DFT results

With a search for surface states (r2SCAN), we obtain for Ge(SO4)2 [P21/c] (remark: may differ on a face or cut of like energy) a theoretical portion of the bandgap spanned by surface states of 1.22 eV, a theoretical in-gap extent of occupied surface states above the bulk VBM of 1.22 eV and a theoretical energy depth to which empty surface states extend into the bandgap of 0.00 eV.
Calculations on CuAlTe2 (copper aluminum telluride) [P2_1/c] with a search for surface states (r2SCAN+rVV10) yield a theoretical portion of the bandgap spanned by surface states of 0.10 eV, a theoretical in-gap extent of occupied surface states above the bulk VBM of 0.10 eV and a theoretical energy depth to which empty surface states extend into the bandgap of 0.00 eV.
Calculations on Y2GeO5 [C2/c] with a search for surface states (r2SCAN) (remark: may differ on a face or cut of like energy) yield a theoretical portion of the bandgap spanned by surface states of 0.42 eV, a theoretical in-gap extent of occupied surface states above the bulk VBM of 0.26 eV and a theoretical energy depth to which empty surface states extend into the bandgap of 0.16 eV.
With a search for surface states (r2SCAN), we obtain for NdAgO2 [R-3m] (remark: 4f levels left out) a theoretical portion of the bandgap spanned by surface states of 0.27 eV, a theoretical in-gap extent of occupied surface states above the bulk VBM of 0.27 eV and a theoretical energy depth to which empty surface states extend into the bandgap of 0.00 eV.